{"compound": "rhombohedral Sc8AsP3Te3", "space_group": "R-3m", "method": "DFT (r2SCAN)", "colour CIELAB (L*)": 63, "colour CIELAB (a*)": 1, "colour CIELAB (b*)": -5, "colour CIELAB (C*)": 5}